compound, space group, case, theory, result
SnHf₅Sb₂, #140, "(101)-oriented surface, 12.5 Å thick film", HSE06, workfunction 3.90 eV
SnN₂, #205, "V_N⁰, Sn-rich case, periodic cell with 24 atoms", PBEsol, E_f 1.41 eV